formula & symmetry & system & method & remark & result & expt. \\
\hline
CuNbO3 & C2/m, #12 & - & r2SCAN with independent particles and HSE06's gap, where absorption reaches 1 per μm & by direct transitions alone, 0.03 eV above the indirect gap & photon energy at α = 1 × 10⁴ cm⁻¹ 2.27 eV & - \\
perovskite holmium scandate & - & element: O, site: O1 & BSE on r2SCAN & - & redshift of the first oxygen K-edge peak from the conduction band onset by the Bethe-Salpeter equation 1.1 eV; O K-edge XLD 2.03 Mb & - \\
fluorite-type SrCl2 & Fm-3m & - & r2SCAN meta-GGA & - & ΔHf -2.85 eV atom⁻¹ & formation enthalpy -198.1 kcal/mol, or -2.863 eV/atom (single crystal, 298 K) \\
Y6Ga2N & Fm-3m, #225 & - & r2SCAN meta-GGA & - & ρ 5.29 g/cm3; energy relative to competing phases 122 meV/atom; cohesive energy per atom 4.59 eV atom⁻¹; density of states at the Fermi level 0.67 per eV per atom & - \\
Fe5Zn4 & I4/mmm, #139 & - & r2SCAN meta-GGA & - & ΔHf 0.02 eV atom⁻¹ & - \\
Cd2FeSbO6 & P21/c, #14 & (10-1) surface & r2SCAN meta-GGA & - & γ_surf 1.24 J/m² & - \\
thortveitite-type Sc2Ge2O7 & C2/m & - & r2SCAN0 & without LO-TO splitting & highest-frequency Γ mode without LO–TO splitting 1074 cm-1 & - \\
CuZn2GaTe4 & I-42m, #121 & - & r2SCAN+rVV10 & - & maximum electromechanical coupling coefficient k_t² 0.1 %; maximum longitudinal piezoelectric coefficient d33 1.09 pC/N; maximum longitudinal piezoelectric constant e33 0.08 C/m2; highest e31,f of a substrate-clamped film 0.07 C/m2; maximum longitudinal piezoelectric voltage coefficient 10.6 mV m/N; (e31,f²/ε)_max 0.0 GPa & - \\
RbPd3O6 & C2/m, #12 & - & r2SCANh & - & V/N 16.4 A^3/atom & - \\
Mg2NiO3 & C2/m, #12 & - & r2SCAN+U & - & bulk modulus B 181 GPa & - \\
LiTaO2 & P63/mmc, #194 & - & r2SCANh, of the electrons alone, at long wavelengths & - & linear birefringence 1.138; real part of the refractive index 2.680 & - \\
MgHgO2 & R-3m & - & r2SCANh & - & calculated bandgap 3.13 eV & - \\
AgGaTeS & Cc, #9 & - & r2SCAN+rVV10 & - & bulk modulus B 58 GPa & - \\
Mg2CdSe3 & Cc & - & DD-RSH-CAM with spin-orbit coupling & - & calculated bandgap 3.55 eV & - \\
Rb3Se2S & P-62m, #189 & (10-12) surface & r2SCAN meta-GGA & - & γ_surf 0.26 J/m² & - \\
V(PO4)(OH) & P-1, #2 & - & r2SCAN+DMFT at 600 K with no U on the anions, paramagnetic, at long wavelengths & - & n(ω→0) from DMFT 2.095 & - \\